Computed values

formula; space group; system; functional; remark; conduction band minimum below the vacuum level [eV]
In₂SeS; P6₃mc; ultrathin sheet, 3 layers; r2SCAN; doubtful; 4.8